First-principles data

- Mg2CdZnS4 in P3m1, P3m1 ordering, 10% unlike pairs: PBEsol energy difference ΔE with respect to the P3m1 arrangement having 20% dissimilar-atom pairs -0.152 meV atom⁻¹
- Al2SbAsS6Se2 in P1: PET-MAD-S 1.6 (machine-learned potential) lowest ω_opt(Γ) (< 0 if imaginary) 59.12 cm^-1
- Mg3LaHf2 in P4/mmm: SevenNet-l3i5 (machine-learned potential) lowest ω_opt(Γ) (< 0 if imaginary) 41.95 cm^-1
- C5FeSe5 in C2/c, +2% biaxial strain in the (100) plane, other dimensions held: DD-RSH-CAM calculated minimum direct band gap 2.988 eV
- MnTiSb2 in P-3m1: PBEsol compression modulus 81 GPa
- Pd2Ni in I4/mmm, alternating spin-up and spin-down (001) planes: r2SCAN volume per atom 13.6 Å3/atom
- PdPtNi4B2 in Amm2, -0.8% (001) biaxial strain: r2SCAN DOS near EF (about ±0.2 eV) 0.610 states/eV per atom, strain energy 1.100 meV atom⁻¹, mean in-plane normal stress in the tension-positive convention -2.137 GPa
- CaAg6Ge2 in P4/mmm: PET-OMat-S (machine-learned potential) volume per atom 19.7 Å3/atom
- A-type yttrium(III) oxide in P-3m1: PBEsol0 calculated Eg 6.44 eV; vs observed: Y2O3 (Ia-3): band gap 5.6 eV (approximate value)
- C6H4N2O4 in P21/c: HISS electron effective mass m* 2.46 m_0
- WCoNi2Ge2 in P4mm: HSE06 calculated Eg 0.00 eV
- TaIr in Pmma: HSEsol+SOC calculated Eg 0.00 eV
- BaSbAs in P21/m, [001] axis strained uniaxially by +1%: r2SCAN volume per atom 33.0 Å3/atom
- RuPt3Ni4Ge4 in P3m1: PBEsol DOS near EF (about ±0.4 eV) 0.614 states/eV per atom
- niobia (Nb2O5) in Pmma, -2% (001) biaxial strain: PBEsol calculated minimum direct band gap 2.106 eV; vs observed: unstrained Nb2O5 (orthorhombic, Pbam): band gap 3.5 eV
- hexachlorobenzene (perchlorobenzene): rVV10 volume per atom 18.4 Å3/atom